DFT results

We ran ωB97M-V/SMD//B3LYP-D4 with no outer waters on Y(HSO₄)(H₂O)₈²⁺ (aq) (tricapped trigonal prismatic, singlet, ligand bound by 1 sulfuryl O, protonated at sulfuryl O; ligand, in any protonation state: sulfate) and found that its bond order (Wiberg) between Y and the ligand sulfuryl O is 0.31, its minimum Y–water Wiberg bond order is 0.24 and its maximum yttrium–water bond order (Wiberg) is 0.33.